compound; space group; method; volume [Å³ per atom]
Sc4InGaN2; P-6m2, #187; DFT-HSE06; 16.4